First-principles data

With r2SCAN, we obtain for the H interstitial in Ni2FeGa (P4/mmm) (remark: in a cell of 8 atoms) a binding energy (BE) of one additional H atom of -0.15 eV and a relaxation volume of one H interstitial of 0.5 Å³.
With r2SCAN, we obtain for PbScAlS4 (P21) a G of 19 GPa and an elastic modulus of 45 GPa.
Calculations on Mg6Rh5Au (Cmmm) with r2SCAN yield a mean atomic volume of 15.1 Å^3/atom.
With r2SCAN, we obtain for Hf2CSb2 (P-3m1) a mean atomic volume of 21.4 Å^3/atom.